DFT results

AuLa (space group Cmcm), Cu_Au, under -0.5% of biaxial strain in the (001) plane, 1 in 12 by PET-MAD-S 1.6 (machine-learned potential) -> substitution energy 1.46 eV
Nb2TaCN2 (space group Immm), Hf_Nb, 25% Hf by RPBE -> near-Fermi-level density of states (DOS, window half-width ≈ 0.4 eV) 0.374 states/eV per atom
Zn2AgAu (space group Fm-3m), (1 1 0) slab, 8.8 Å film by PET-OMAD-S (machine-learned potential) -> surface energy per unit area 0.96 J/m2
wurtzite InSb (space group P63mc), (11-20) surface, 4.6 Å film by DFT-LDA -> electron affinity 3.75 eV; vs experiment: InSb (cubic, F-43m): electron affinity = 4.59 eV
3R-molybdenum disulfide (space group R3m), freestanding sheet, 2 layers by PBE+D3(BJ) (remark: doubtful) -> electron affinity 4.11 eV; vs experiment: MoS2 (P63/mmc): electron affinity = 4 eV
Au2S3I (space group R-3m), neutral V_I, 24-atom cell by GGA-PBEsol -> near-Fermi-level density of states (DOS, window half-width ≈ 0.4 eV) 0.520 states/eV per atom
AuPt2 (space group C2/c) by GGA-PBEsol -> V/N 15.7 Å³ per atom
zirconium nitride (ZrN), (10-10)-cut slab, about 8 Å thick, with P for the outermost N by GGA-PBE -> calculated E_gap 0.00 eV
RuGe (space group Pm-3m), Au substituting for Ru, 1 in 16 by r²SCAN (remark: doubtful) -> substitution energy 2.36 eV
fluorite-type scandium dihydride, (1 1 0) slab, 10.0 Å film by r²SCAN -> surface energy per unit area 1.34 J/m2
zinc-blende aluminum arsenide (space group F-43m), (1 1 0) slab, 4.1 Å film by GGA-PBE -> surface energy per unit area 0.57 J/m2
In5AuNi2Pd2 (space group Pm), Mg_In (next to 1 Au, 5 In, 3 Ni and 2 Pd), 10% Mg by GGA-PBEsol -> a-axis lattice constant 5.387 angstrom, b lattice parameter 4.359 angstrom, lattice constant c 7.708 angstrom, mean dopant–neighbour distance over the 11 closest atoms 2.889 angstrom, per-atom volume change ΔV/V_0 -0.601 %
ordered Sc0.5In0.5N (space group C2/m), (1 0 0) slab, 13.6 Å film by GGA-PBE -> electron affinity 2.47 eV
PtRu2 (space group C2/m), (1 1 0) slab, 5.2 Å film by r²SCAN (remark: doubtful: it includes the strain energy of another functional's geometry) -> surface energy per unit area 2.78 J/m2
SnNiCu2 (space group Cmcm), (0 0 1) slab, 6.5 Å film by GGA-PBE -> near-Fermi-level density of states (DOS, window half-width ≈ 0.2 eV) 0.569 states/eV per atom
GeBi2Te4 (space group R3m), freestanding sheet, 2 layers by r2SCAN+SOC -> calculated E_gap 0.00 eV; vs experiment: bulk GeBi2Te4 (trigonal, R-3m): band gap = 0.19 eV